Computed values

Calculations on YLuNi4Sb2 (P-6m2) (1 + 1 superlattice) with DFT (r2SCAN) yield a mean atomic volume of 17.1 A^3/atom.
Calculations on α-VIr (Cmmm) with PBEsol+DMFT yield a calculated bandgap energy of 0.00 eV.
With rev-vdW-DF2, we obtain for HfZrSn2S8 (P2/m) (1 + 1 superlattice) a mean atomic volume of 22.8 A^3/atom.
Calculations on Cu2InGaO4 (R-3m) (1 + 1 superlattice) with DFT (PBEsol) (remark: doubtful) yield a hole effective mass (harmonic mean over directions) of 2.695 m₀.